Simulation summary

Calculations on Y₃Sc₃AsS₅ (Cm, No. 8) with r2SCAN+SOC yield an average DOS within approximately ±0.4 eV of the Fermi level of 0.460 states/eV per atom and a formation energy referenced to the C2/m phases of Sc₆AsS₅ and Y₆AsS₅ of 22.01 meV/atom.
With DFT-r2SCAN, we obtain for a Ta_Co center in Heusler TiCo₂Al (site fraction 1/16) (remark: doubtful) an average DOS within approximately ±0.4 eV of the Fermi level of 0.349 states/eV per atom, a degree of spin polarisation around E_F of 57.17 %, a net spin magnetisation per cell of 10 μB and a largest on-site spin moment of 1.101 μB.
With DFT-HSE06, we obtain for a Fe_Al center in RuCu₃Al₈ (Pm3̄m, No. 221) (site fraction 1/32) an average DOS within approximately ±0.4 eV of the Fermi level of 0.324 states/eV per atom, a degree of spin polarisation around E_F of -3.58 %, a net spin magnetisation per cell of 3.262 μB and a largest on-site spin moment of 3.460 μB.
With DFT-PBEsol, we obtain for Mn substituting for Fe (site 2 of 2) in 6H-BaFeO3 (P63/mmc) (1 in 6) an average DOS within approximately ±0.4 eV of the Fermi level of 0.303 states/eV per atom, a degree of spin polarisation around E_F of -2.81 %, a net spin magnetisation per cell of 20.84 μB and a largest on-site spin moment of 3.517 μB.
Calculations on Cs substituting for Rb in RbF2 (I4/mmm) (1 in 8) with DFT-r2SCAN yield an average DOS within approximately ±0.4 eV of the Fermi level of 0.753 states/eV per atom.
Calculations on Fe3Co2Pt3Ni4 (Pm) with DFT-HSE06 yield an average DOS within approximately ±0.4 eV of the Fermi level of 0.243 states/eV per atom, a degree of spin polarisation around E_F of -20.31 % and a largest on-site spin moment of 3.526 μB.
Calculations on TiMnAl₂ (P4/mmm, No. 123) with DFT-r2SCAN yield an average DOS within approximately ±0.4 eV of the Fermi level of 0.597 states/eV per atom, a degree of spin polarisation around E_F of -20.56 % and a largest on-site spin moment of 3.239 μB.
With vdW-DF2, we obtain for an Al_Ga⁰ center in CoGa₂Al₆ (P31m, No. 157) (calculated in a cell of 54 atoms) an average DOS within approximately ±0.4 eV of the Fermi level of 0.390 states/eV per atom.
With r2SCAN+rVV10, we obtain for a neutral Fe vacancy (site 4 of 6) in MnFe14Zn (Cmmm) (32-atom cell) an average DOS within approximately ±0.4 eV of the Fermi level of 0.783 states/eV per atom, a degree of spin polarisation around E_F of -57.37 %, a net spin magnetisation per cell of 77.87 μB and a largest on-site spin moment of 3.176 μB.
Calculations on Hf₂Pt₉Bi (P4/mmm, No. 123) with DFT-HSE06 yield an average DOS within approximately ±0.4 eV of the Fermi level of 0.278 states/eV per atom.
With WC, we obtain for Co₆CuAg (Pmm2, No. 25) an average DOS within approximately ±0.4 eV of the Fermi level of 1.069 states/eV per atom, a degree of spin polarisation around E_F of -70.62 % and a largest on-site spin moment of 1.774 μB.
Calculations on NiAg₂Cu₂Ir₂ (Cm, No. 8) with MS-PBEl yield an average DOS within approximately ±0.4 eV of the Fermi level of 1.100 states/eV per atom.
Calculations on PdGaAl (I4mm, No. 107) with DFT-PBEsol yield an average DOS within approximately ±0.4 eV of the Fermi level of 0.238 states/eV per atom.
Calculations on a Cd_Mg center (site 1 of 4) in Mg₉In₂Sn (P4/mmm, No. 123) (site fraction 1/36) with DFT-PBEsol yield an average DOS within approximately ±0.4 eV of the Fermi level of 0.399 states/eV per atom.
With DFT-r2SCAN, we obtain for a Vac_Zr⁰ center in ZrPd₅Ga (P4/mmm, No. 123) (calculated in a cell of 28 atoms) an average DOS within approximately ±0.4 eV of the Fermi level of 0.455 states/eV per atom.
With DFT-PBEsol, we obtain for a Vac_Ni⁰ center in CaPdNiAl₅ (Imm2, No. 44) (calculated in a cell of 32 atoms) an average DOS within approximately ±0.4 eV of the Fermi level of 0.362 states/eV per atom.
Calculations on Sc₃Si₅ (P6̄2m, No. 189) with DFT-r2SCAN yield an average DOS within approximately ±0.4 eV of the Fermi level of 0.334 states/eV per atom.
Calculations on La₂Pd₆Sn (P3̄, No. 147) with HSE12s (remark: doubtful: the average over energy may be far from the value at the Fermi level itself, and can even change the other way) yield an average DOS within approximately ±0.4 eV of the Fermi level of 0.478 states/eV per atom.
With BEEF-vdW, we obtain for a W_Sn center in RuSn₂ (I4/mcm, No. 140) (site fraction 1/16) an average DOS within approximately ±0.4 eV of the Fermi level of 0.602 states/eV per atom.
Calculations on Ti₅NbZn₆ (Immm, No. 71) with DFT-r2SCAN yield an average DOS within approximately ±0.4 eV of the Fermi level of 0.579 states/eV per atom, a degree of spin polarisation around E_F of 5.14 % and a largest on-site spin moment of 0.850 μB.
Calculations on Ti3Al (I4/mmm) with DFT-PBEsol yield an average DOS within approximately ±0.4 eV of the Fermi level of 1.084 states/eV per atom.
With r2SCAN+rVV10, we obtain for a Vac_Ni⁰ center (next to 8 Al) in IrPt₂Ni₃Al₆ (P4mm, No. 99) (calculated in a cell of 48 atoms) an average DOS within approximately ±0.4 eV of the Fermi level of 0.355 states/eV per atom.
Calculations on Ag substituting for Zn in AuCu4Zn4 (I4/mmm) (1 in 12) with DFT-PBEsol (remark: doubtful) yield an average DOS within approximately ±0.4 eV of the Fermi level of 0.301 states/eV per atom.
Calculations on a Ta_Al⁰ center (site 1 of 2) in TaIr₅Al₄ (P4/mmm, No. 123) (calculated in a cell of 40 atoms) with DFT-HSE06 yield an average DOS within approximately ±0.4 eV of the Fermi level of 0.143 states/eV per atom.